First-principles data

Q: What does DFT-r2SCAN give for WGe$_4$C$_5$ (space group R3m) (in the WSi$_4$C$_5$ lattice)?
A: The mean distance to the nearest neighbour is 1.906 Å and the mean distance from the Ge site to its 4 nearest neighbours is 1.900 Å.

Q: What does DFT-PBEsol give for CrNi6Al (space group P4/mmm) (on the lattice of CrNi6Sn)?
A: The mean distance to the nearest neighbour is 2.506 Å and the mean distance from the Al site to its 12 nearest neighbours is 2.562 Å.

Q: What does DFT-r2SCAN give for CoSc2O (space group R-3m) (-3% uniaxial strain along [0001], other dimensions held)?
A: The mean distance to the nearest neighbour is 2.318 Å, the shortest distance from Sc to its first shell of neighbours is 2.244 Å and the longest distance from Sc to its first shell of neighbours is 2.244 Å.

Task: estimate the DFT-r2SCAN result for SrNiF4 (space group Cmcm) (on the lattice of SrHgF4).
Answer: mean distance to the nearest neighbour 2.258 Å and mean distance from the Ni site to its 6 nearest neighbours 2.179 Å

Q: What does DFT-r2SCAN give for Ti$_2$Cu$_3$ (space group Cmcm) (shear strain of +4.5% between the [001] and [100] directions)?
A: The mean distance to the nearest neighbour is 2.552 Å, the shortest distance from Cu to its first shell of neighbours is 2.495 Å and the longest distance from Cu to its first shell of neighbours is 2.835 Å.

Q: What does r2SCAN+D3(BJ) give for ordered Sn$_{0.75}$Si$_{0.25}$SSe (space group P2/m) (in the Sn$_3$GeS$_4$Se$_4$ lattice)?
A: The mean distance to the nearest neighbour is 2.531 Å and the mean distance from the Si site to its 6 nearest neighbours is 2.465 Å.

Q: What does DFT-r2SCAN give for CaV$_2$In$_4$ (space group I4/mmm) (in the CaTi$_2$In$_4$ lattice)?
A: The mean distance to the nearest neighbour is 2.953 Å and the mean distance from the V site to its 10 nearest neighbours is 2.981 Å.

Task: estimate the DFT-r2SCAN result for La3Pt2CuIn3 (space group P-62m) (+4.5% shear strain between [0001] and [1-100]).
Answer: mean distance to the nearest neighbour 2.896 Å, shortest distance from In to its first shell of neighbours 2.715 Å and longest distance from In to its first shell of neighbours 3.560 Å

Q: What does DFT-HSE06 give for ordered In$_{0.625}$Ga$_{0.25}$Al$_{0.125}$N (space group P3m1) (shear strain of +3.38% between the [1-100] and [11-20] directions)?
A: The mean distance to the nearest neighbour is 2.016 Å, the shortest distance from Ga to its first shell of neighbours is 1.925 Å and the longest distance from Ga to its first shell of neighbours is 2.061 Å.

Task: estimate the DFT-HSE06 result for hexagonal GaP (shear strain of +3.38% between the [1-100] and [11-20] directions).
Answer: mean distance to the nearest neighbour 2.350 Å, shortest distance from P to its first shell of neighbours 2.350 Å and longest distance from P to its first shell of neighbours 2.373 Å

Q: What does DFT-HSE06 give for rhombohedral LaGaO3 (space group R-3c) (+1.8% shear strain between [0001] and [1-100])?
A: The mean distance to the nearest neighbour is 2.059 Å, the shortest distance from O to its first shell of neighbours is 1.968 Å and the longest distance from O to its first shell of neighbours is 1.988 Å.

Q: What does DFT-r2SCAN give for MoCu$_2$B$_4$ (space group Immm) (+2.25% [010] uniaxial strain, lateral dimensions fixed)?
A: The mean distance to the nearest neighbour is 1.956 Å, the shortest distance from Cu to its first shell of neighbours is 2.168 Å and the longest distance from Cu to its first shell of neighbours is 2.345 Å.

Task: estimate the DFT-r2SCAN result for beta-PbO$_2$ (space group P4$_2$/mnm) (shear strain of +4.5% between the [001] and [110] directions).
Answer: mean distance to the nearest neighbour 2.160 Å, shortest distance from O to its first shell of neighbours 2.151 Å and longest distance from O to its first shell of neighbours 2.216 Å

Task: estimate the DFT-PBEsol result for LaScO3 (space group P2/c) (on the lattice of LaLuO3).
Answer: mean distance to the nearest neighbour 2.171 Å and mean distance from the Sc site to its 6 nearest neighbours 2.201 Å

Q: What does DFT-r2SCAN give for YSc$_4$InN$_6$ (space group P2/m) (in the YSc$_4$GaN$_6$ lattice)?
A: The mean distance to the nearest neighbour is 2.249 Å and the mean distance from the In site to its 6 nearest neighbours is 2.331 Å.

Q: What does DFT-PBEsol give for FeCo$_3$Pd (space group P-1) (+1.5% [010] uniaxial strain, lateral dimensions fixed)?
A: The mean distance to the nearest neighbour is 2.466 Å, the shortest distance from Fe to its first shell of neighbours is 2.437 Å and the longest distance from Fe to its first shell of neighbours is 2.674 Å.